Calculated properties

HSE06+D3 run on C4H9N [#14] (remark: doubtful) finished: reciprocal of the direction-averaged inverse hole effective mass = 3.296 m₀
DFT (PBEsol) run on CuAgPtFe [#119] finished: near-Fermi-level density of states (DOS, window half-width ≈ 0.2 eV) = 0.818 states/eV per atom, average band velocity magnitude at EF = 2.629 10⁵ m/s, spin polarisation near the Fermi level = -69.21 %, highest spin moment of any atom = 3.017 μB, MAE density (easy axis if positive) = -0.763 MJ/m³, orbital moment of the most magnetic element = 0.067 μB
TPSS run on AlAgSe2O8 [#12], at 2 GPa finished: calculated energy band gap = 2.08 eV
r2SCAN meta-GGA run on CdPb4S4Te [#87], +1% uniaxial strain along [100], other dimensions held finished: conduction-band effective mass = 0.24 m₀
HSE06 hybrid DFT run on Al2WTi2 [#12], at 5 GPa finished: cell volume per atom = 15.4 A^3/atom
SCAN+rVV10 run on Sn2InAu3 [#99] (remark: doubtful: it includes the strain energy of another functional's geometry) finished: ΔHf = -0.07 eV atom⁻¹
r²SCAN+D3(BJ) run on Hf2PtS4Te2 [P3m1], on the lattice of Hf2ZrS4Te2 finished: near-Fermi-level density of states (DOS, window half-width ≈ 0.2 eV) = 0.134 states/eV per atom
HSE06+D3(BJ) run on CI3F [#62], on the lattice of CBr3F finished: calculated energy band gap = 2.43 eV
revTPSS run on Fe2KSe2 [I4/mmm] finished: ΔHf = -0.49 eV atom⁻¹
r2SCAN meta-GGA run on Al4GaAs5 [#119] finished: bulk modulus B0 = 76 GPa
rev-vdW-DF2 run on Ta2MnS2Se4 [P3m1], spins alternating (10-10) planes finished: density = 7.207 g cm⁻³, mean nearest-neighbor separation = 2.510 Å
WC run on GaPdZrLi [#215] finished: near-Fermi-level density of states (DOS, window half-width ≈ 0.4 eV) = 0.289 states/eV per atom
r2SCAN meta-GGA run on Ti2W2AgCu5 [P4mm] finished: near-Fermi-level density of states (DOS, window half-width ≈ 0.2 eV) = 0.426 states/eV per atom, spin polarisation near the Fermi level = 8.92 %, highest spin moment of any atom = 0.325 μB
r2SCAN meta-GGA run on GaAlCu2O4 [#187] finished: calculated smallest direct gap = 2.518 eV
r2SCAN meta-GGA run on Zn4Cd3HgTe8 [#160] finished: cell volume per atom = 31.9 A^3/atom
r2SCAN meta-GGA run on SnSc6GeS4 [#12] finished: cell volume per atom = 19.5 A^3/atom